According to r²SCAN, MnFeAs [Cmc2$_1$] has a maximum atomic magnetic moment μ$_{max}$ of 3.75 μB, a J$_s$ of 0.00 T and an abs((N_↑ − N_↓)/(N_↑ + N_↓)) at E$_F$ of 0.00 %. In the lab, MnFeAs (Cu2Sb type, P4/nmm) shows an ordered moment of 3.6 μB (for Mn, M(II) site, mainly Mn).

According to r2SCAN+rVV10, ordered Ta$_{0.5}$Nb$_{0.5}$Te$_2$ [P2$_1$/m] (spin polarisation off) has an E$_f$ of -0.46 eV/atom.

At the HSE06 level, Rb$_2$TlBi$_2$F$_{10}$ [Pmmm] shows a calculated electronic band gap of 3.13 eV.

At the r2SCAN+rVV10 level, LaBiO2 [P21/m] (no spin) shows an E$_f$ of -2.47 eV/atom.

At the r²SCAN level, a (102) slab of FeB-type manganese monoboride shows a work function φ of 4.60 eV.

According to r2SCAN+U, Li3MnAl2NbO7 [R3m] has an energy gain ΔE of the lowest spin order identified, collinear or noncollinear, vs. the candidate's own order of 36.5 meV per magnetic atom, an energy gain of noncollinear order at fixed geometry of 55.2 meV per magnetic atom, an angle between the nearest non-collinear spins of 120 deg, an energy lowering from the most stable collinear to a non-collinear spin structure of 36.5 meV per magnetic atom, an E(lowest coplanar or collinear) − E(noncoplanar) of 0.0 meV per magnetic atom and an energy gain of the most stable spin configuration, collinear or otherwise, over ferromagnetic alignment of 422 meV per magnetic atom.

At the r2SCAN+rVV10 level, the (0001) surface of As [P-3m1] shows an ionisation energy of 4.89 eV.

According to r2SCAN+U+rVV10, FeSnSe$_2$O$_6$ [P-1] has a volume per atom of 14.3 Å³ per atom.

According to r²SCAN, Ca$_4$SnBi$_4$ [Cmce] has an E$_f$ of -0.77 eV/atom.

At the r2SCAN+rVV10 level, YIF8 [P21] (no spin) shows a calculated density of 4.07 g cm⁻³ and an E$_{coh}$ per atom of 4.09 eV/atom.

At the r²SCAN level, a (001) slab of Pb$_2$ZrTiO$_6$ (PZT 50/50) [P4mm] shows a surface energy γ of 0.72 J m⁻².

At the PBEsol level, Li2Co2Rh2Ga5 [Cmcm] shows a volume per atom of 12.8 Å³ per atom.

According to r²SCAN, a (210) slab of KWO$_3$ [Pm-3m] has a surface energy γ of 1.34 J m⁻².

At the r²SCAN level, V$_4$Mn$_2$C$_3$ [P4/mmm] shows a calculated density of 6.16 g cm⁻³, an E$_{coh}$ per atom of 5.76 eV/atom and a density of states at the Fermi energy of 0.596 per eV per atom.

According to r2SCAN+rVV10, La$_2$ZnNiS$_6$ [Pc] has an E$_f$ of -1.50 eV/atom.

At the r²SCAN level, Sc$_6$Os$_7$Al$_{16}$ [Fm-3m] shows a calculated electronic band gap of 0.00 eV.

At the r²SCAN level, Ca$_2$Ru$_2$O$_7$ [Ima2] shows a K$_0$ of 158 GPa.

At the r²SCAN level, a (001) slab of Cu$_3$Rh$_2$Ir$_6$PS$_{16}$ [I-42m] shows a surface energy γ of 0.74 J m⁻².

At the PET-OMat, harmonic, on a structure that the potential relaxed and DFT didn't level, Y$_2$ZnRuO$_6$ [P2$_1$/c] shows a lowest Γ-point optical phonon frequency from a machine-learned potential (negative if imaginary) of 74 1/cm, a ML-potential frequency of the top Gamma-point phonon excluding the LO shift of 670 1/cm, a lowest phonon frequency at cell-doubling wavevectors from a machine-learning potential (negative if imaginary) of 40 1/cm, a wavenumber of the largest imaginary mode from a machine-learned force field (written as negative, 0 if absent) of 0 1/cm, an upper limit of the phonon spectrum predicted by an ML potential of 670 1/cm and an average phonon frequency from a machine-learning interatomic potential of 314 1/cm.

At the HSE06 fit to orders, Monte Carlo level, NbWO4 [P2/c] (transition: Néel) shows an antiferromagnetic ordering temperature T_N by HSE06 total-energy mapping of 279 K.

According to r2SCAN+U, MnO(OH) [Cc] has a calculated density of 3.92 g cm⁻³ and a formation energy with respect to competing phases of 37 meV per atom. Experiment gives MnO(OH) (monoclinic, P21/c) a density of 4.3 g/cm³ (298 K).

According to the RPA on the bulk modulus (on r2SCAN's orbitals), ZrTi3TaN5 [R3m] has a bulk modulus in the random-phase approximation of 292 GPa.

At the r²SCAN level, PdSnGe [C2/m] shows a calculated density of 7.84 g cm⁻³, an E$_{coh}$ per atom of 4.01 eV/atom and a density of states at the Fermi energy of 0.252 per eV per atom.

At the r²SCAN level, a (100) slab of TlAuS$_2$ [Cmcm] shows a surface energy γ of 0.15 J m⁻².